DFT results

Ga6P3As2Sb (space group Pmm2), neutral vacant Ga site (site 3 of 6), 24-atom host supercell; DFT-HSE06 (remark: doubtful: the moment doesn't fit the electron count, so bands are partly filled on this k-mesh); calculated largest eigenvalue gap in the neighborhood of the Fermi level 0.659 eV; calculated energy separation between the highest filled and lowest empty states 0.000 eV; cell spin magnetic moment 0.750 Bohr magnetons; maximum local spin moment 0.130 Bohr magnetons
Au3BaGe(100) (space group I4mm), d_slab = 4.7 Å; DFT-HSE06 (remark: doubtful: it includes the strain energy of another functional's geometry); E_surf 0.63 J/m²
CsCo3O6 (space group C2/m); DFT-r2SCAN; formation enthalpy -1.38 eV atom⁻¹
MnInCu2Se4 (space group I-42m), Ni substitutional on Mn, sublattice concentration 1/4; DFT-HSE06; cell spin magnetic moment 15 Bohr magnetons; maximum local spin moment 4.412 Bohr magnetons